Simulation summary

- (Mg, Hf) co-doped layered hexagonal AlN with 16.7% Mg and 16.7% Hf on the cation sites, layers held flat, clamped to the wurtzite phase's (0001) plane at -3% biaxial strain, one quasi-random Al32Mg8Hf8N48 cell: HSE06 on r²SCAN+rVV10 geometries (remark: not checked against measurements) film energy relative to the wurtzite-type film 482.6 meV per formula unit
- dissociation of adsorbed SiIOH into adsorbed OH and SiI on the Si-terminated Mo5Si3(110) surface: optB88-vdW//rev-vdW-DF2 (remark: the same calculation in rev-vdW-DF2 missed its lab check; the barrier may be too low, as DFT didn't follow the whole path) energy barrier for the surface reaction from the adsorbed initial state 0.84 eV